Simulation summary

Task: estimate the DFT-LDA result for cubic BaNbO3 ((111) biaxial strain, ε = +1%).
Answer: average DOS within approximately ±0.2 eV of the Fermi level 0.238 states/eV per atom, energy difference ΔE with respect to the unstrained lattice 2.504 meV/atom and average in-plane normal stress (+ tensile, − compressive) 3.203 GPa

Task: estimate the GGA-PBEsol result for PtCo2Cu2Al5 (space group No. 12).
Answer: volume per atom 13 Å^3/atom

Q: What does r²SCAN give for TaCoNiGa (space group No. 216) (remark: doubtful: a missing or small moment may come from starting with too little spin, or none)?
A: The ρ_calc is 11.90 g/cm^3, the average nearest-neighbor distance is 2.556 Å, the lattice parameter a is 5.903 Å and the avg. NN distance at the Ga site (8 neighbors) is 2.556 Å.

Q: What does SevenNet-l3i5 (machine-learned potential) give for ReRu3Co2 (space group No. 38)?
A: The volume per atom is 13 Å^3/atom.